First-principles data

FeCo2NiPd (P1) by r²SCAN (remark: doubtful: it includes the strain energy of another functional's geometry) => energy relative to the P-1 order with 80% unlike pairs 9.291 meV/atom
Ti2TaMoC3 (P-1), ordered, space group P-1, 60% unlike pairs by PET-MAD-S 1.6 (machine-learned potential) => energy relative to the P-1 order with 80% unlike pairs -5.484 meV/atom
In3TeSeS2 (P-1), ordered, space group P-1, 60% unlike pairs by LDA (remark: doubtful: it includes the strain energy of another functional's geometry) => energy relative to the P-1 order with 80% unlike pairs 2.290 meV/atom